First-principles data

Compound; Symmetry; Theory; Remark; E_form [eV/atom]
Sc2C3N6; C2/m; r²SCAN; -; -0.86
Ga4PSb3; Amm2; r²SCAN; -; -0.25
RhInSn; Ima2; MACE-MPA-0 (machine-learned potential); -; -0.38
orthorhombic intermetallic Mo2Pt3Ag3; Amm2, orthorhombic; HSE06; doubtful: it includes the strain energy of another functional's geometry; 0.29